GGA-PBEsol gives the (100) EuGe$_{3}$Pd surface (I4mm, tetragonal) (thickness t = 4.4 Å) a magnetization M of 1.36 μ_B/atom. r²SCAN gives Ag$_{2}$Co$_{3}$Cu$_{2}$ (I4mm, tetragonal) a magnetization M of 0.76 μ_B/atom. EV93 predicts that Fe6GaSi (P4/mmm) has a magnetization M of 1.42 μ_B/atom. vdW-DF-cx gives the (001) surface of SrRuPb2O6 (P21/c) (4.1 Å film) a magnetization M of 0.00 μ_B/atom. r²SCAN predicts that Co$_{4}$Sc$_{2}$TiZr (P4/mmm, tetragonal) (remark: doubtful) has a magnetization M of 0.28 μ_B/atom. r²SCAN predicts that a film, in (100) orientation, of GaPd$_{2}$Sr$_{2}$ (around 10 Å in thickness, indices relative to the ordered structure's axes, outermost Sr exchanged for Eu) has a magnetization M of 1.41 μ_B/atom. LDA gives the (11$\bar{2}$0) HgMnTe$_{2}$ surface (R$\bar{3}$m, rhombohedral) (thickness t = 7.6 Å) a magnetization M of 0.81 μ_B/atom. r²SCAN gives Co$_{6}$Fe$_{6}$MnNi (Amm2, orthorhombic) a magnetization M of 2.32 μ_B/atom. r2SCAN+rVV10 gives Co2Ni3Cu (P-3m1) a magnetization M of 0.95 μ_B/atom. r²SCAN predicts that the (001) surface of Ir6NiGa5 (Immm) (6.4 Å film) has a magnetization M of 0.06 μ_B/atom. r²SCAN predicts that the (010) surface of Ca2FeReO6 (P21/c) (5.5 Å film) has a magnetization M of 0.50 μ_B/atom. r2SCAN+rVV10 gives a sheet of MnPt3O8 (R-3m) (2 layers) (remark: not the ground state) a magnetization M of 0.25 μ_B/atom.